We ran mBJ on AlBNP (space group C2/m, #12) (at 15 GPa) and found that its hole effective mass mh* harmonically averaged over directions is 0.583 m₀.
We ran r²SCAN+rVV10 on Cl (space group Pbca) (at 6 GPa) and found that its hole effective mass mh* harmonically averaged over directions is 1.476 m₀.
We ran r²SCAN on LaTiNO2 (space group I212121, #24) (+3% biaxial strain in the (001) plane) and found that its hole effective mass mh* harmonically averaged over directions is 1.053 m₀, its strain energy is 25.47 meV per atom and its average in-plane normal stress (+ tensile, − compressive) is 10.84 GPa.
When Sr2CrTaO6 (space group P4/mcc, #124) is calculated with r²SCAN (remark: not the ground state; doubtful), the hole effective mass mh* harmonically averaged over directions is 1.972 m₀.